Calculated properties

* Pt3Si8Ti4Zr (Pm, #6), Pd incorporated on the Pt sublattice (site 2 of 3), 1 in 6: DFT-PBEsol N(E) within ~0.4 eV of E_F 0.537 states/eV per atom
* CdCoOS, (100) film, about 11 Å thick (on the ordered crystal's own axes), with Pb for the outermost Cd: BEEF-vdW (remark: doubtful: the cells may differ in a second way, such as a distortion that only some of them made, so their differences needn't come from the stated change) work function Φ 4.6 eV